Computed values

[r²SCAN] LaYGeMoO8 in I-4 (remark: doubtful): average electron effective mass = 2.82 mₑ
[LDA] Ba3MgO in Pm-3m, no. 221, +1% biaxial strain in the (001) plane: wavenumber of the lowest-lying optical phonon at the Brillouin zone centre (negative if imaginary) = 42.44 cm⁻¹
[r²SCAN] LiScTe2 in P3m1: average electron effective mass = 0.78 mₑ
[vdW-DF2] MnSiO3 in R-3, no. 148: wavenumber of the lowest-lying optical phonon at the Brillouin zone centre (negative if imaginary) = 160.2 cm⁻¹
[PBEsol] Ca2Cu3Sn in R-3m, no. 166: elastic stiffness c33 = 122.7 GPa, elastic stiffness c44 = 32.67 GPa, Drude plasma energy ħω_p averaged over directions = 4.806 eV, intraband plasma energy for polarisation parallel to the basal plane = 4.360 eV, Drude plasma energy ħω_p along the c axis = 5.592 eV, orientationally averaged ρλ figure of merit = 14.02 10⁻¹⁶ Ω m²
[HISS] YMn2Si2 in Fmmm, no. 69: density of electronic states g(E) within roughly 0.4 eV on either side of the Fermi level = 0.230 states/eV per atom, near-E_F spin polarization = -27.90 %, highest spin moment of any atom = 4.199 μB [expt.: YMn2Si2 (phase not stated): ordered moment = 1.8 μB (for Mn, 80 K, approximate, common to the compound series, neutron diffraction)]
[HSE06] CuNiZn2 in P4/mmm (remark: without LO-TO splitting): maximum zone-center phonon frequency (no LO-TO splitting) = 230 cm⁻¹
[PET-MAD-S 1.6 (machine-learned potential)] Zn4Si in Im-3m (remark: without LO-TO splitting): maximum zone-center phonon frequency (no LO-TO splitting) = 364 cm⁻¹
[PET-OMat-S (machine-learned potential)] EuLa2Ga3 in P4/mmm, no. 123: formation energy per atom = -0.52 eV atom⁻¹
[HSE06] Hf2Sn in I4/mmm, no. 139: elastic stiffness c13 = 77.90 GPa, elastic stiffness c33 = 195.3 GPa, elastic stiffness c44 = 95.09 GPa, ν_H = 0.283
[PBEsol+SOC] BaIr3B2 in P6/mmm, no. 191: density of electronic states g(E) within roughly 0.2 eV on either side of the Fermi level = 0.206 states/eV per atom
[r²SCAN] Hf2PdSi2 in Immm, no. 71, at 3 GPa: longest Si bond length in the first coordination shell = 2.412 Å, relative volume variation = -1.677 %
[PBEsol] ordered Cd0.5Hg0.25Zn0.25Se0.75S0.25 in Pmm2, no. 25, -1.2% biaxial strain in the (001) plane: wavenumber of the lowest-lying optical phonon at the Brillouin zone centre (negative if imaginary) = 21.18 cm⁻¹
[PBEsol] ScAgTe2 in R3m, no. 160: crystallographic density D_x = 6.019 g/cc, mean nearest-neighbour distance = 2.765 Å, a = 4.207 Å, unit-cell edge length c = 22.03 Å, ⟨d_NN⟩ (Ag site, 5-fold coordination) = 2.842 Å
[PBEsol] ordered InAs0.8Sb0.2 in I-4, no. 82, +1.2% shear strain between [001] and [110]: strain-induced change in total energy = 0.407 meV atom⁻¹, shear stress σ_s = 0.380 GPa
[PET-OMat-S (machine-learned potential)] MgCu2VTe4 in I-42m, no. 121 (remark: without LO-TO splitting): maximum zone-center phonon frequency (no LO-TO splitting) = 272 cm⁻¹
[r²SCAN] Ag4Cu in Immm: density of electronic states g(E) within roughly 0.2 eV on either side of the Fermi level = 0.247 states/eV per atom
[r²SCAN+rVV10] Cu2CrS4 in I-42m, at 4 GPa: relative volume variation = -9.069 %
[MACE-MPA-0 (machine-learned potential)] MnRuRhGe in F-43m, no. 216: atomic volume = 13.9 Å³/atom
[r²SCAN] NbCu3 in I4/mmm, no. 139: bulk modulus B = 176 GPa
[LDA] Cs2P2SO5 in Imm2, no. 44, +1% biaxial strain in the (001) plane: strain-induced change in total energy = 0.584 meV atom⁻¹, mean biaxial stress (tension positive) = 0.426 GPa
[MACE-MPA-0 (machine-learned potential)] CsTiO6Br in P312, no. 149: elastic stiffness c44 = 1.07 GPa, ν_H = 0.399, aggregate compressional wave velocity V_P = 3.473 km/s, polycrystalline shear wave velocity = 1.427 km/s, Debye temperature from elastic constants = 185.1 K
[PBEsol] gamma TiAl: bulk resistivity at room temperature = 19.2 uOhm cm [expt.: TiAl (phase not stated): resistivity = 48.5 μΩ cm (fused sample)]
[SevenNet-l3i5+D3(BJ) (machine-learned potential)] In2AlP2As in Cm, no. 8: bulk modulus B = 62 GPa